Computed values

- a (11-24) grain boundary in Ru, second form: LDA (CP2K, on a learned potential's structure) specific GB resistivity γ 0.6704 fΩ m²
- a (10-12) grain boundary in Ru with S for its tight atom: r2SCAN (our DFT code, on a learned potential's structure) specific GB resistivity γ 0.5622 fΩ m²
- Σ = 11 (113) boundary in copper: LDA (CP2K, on a learned potential's structure) specific GB resistivity γ 0.06237 fΩ m²
- a Σ3(111) grain boundary in Mo with S for its tight atom: LDA (SIESTA, unrelaxed, minimal basis) specific GB resistivity γ 0.845 fΩ m²